Calculated properties

- VPd12 [Im-3], zinc dopant on a palladium site, substitution level 1/24: HSE substitution energy E_sub -1.64 eV
- PdNiGe [P4/nmm], aluminum dopant on a palladium site, substitution level 1/8: HSE substitution energy E_sub 2.13 eV
- MgRuIn2 [Cmcm], iron dopant on a ruthenium site, substitution level 1/6: HSE substitution energy E_sub 0.81 eV
- K2P2O5F2 [C2/c], sodium dopant on a potassium site, substitution level 1/8: GGA-PBEsol (remark: doubtful: the cell isn't fully relaxed) substitution energy E_sub 0.42 eV